First-principles data

At the r2SCAN+rVV10 level, the NbOI2-type NbOCl2 monolayer (at +4% strain along the halogen-bridged axis with the other axis held, uniform polarization reversal at fixed lattice, s is the path length over all atoms) (remark: not checked against measurements) shows a polar displacement of the metals along the metal-oxygen chain axis at s = 0.04 Å of 0.10 Å, a polar displacement of the metals along the metal-oxygen chain axis at s = 0.09 Å of 0.08 Å, a polar displacement of the metals along the metal-oxygen chain axis at s = 0.13 Å of 0.05 Å, a polar displacement of the metals along the metal-oxygen chain axis at s = 0.18 Å of 0.02 Å and a polar displacement of the metals along the metal-oxygen chain axis at s = 0.24 Å of 0.00 Å.